DFT results

Crystal; Symmetry; Method; Magnetic moment [μB per atom]
TlAuSe; Pmma; r2SCAN+rVV10; 0.00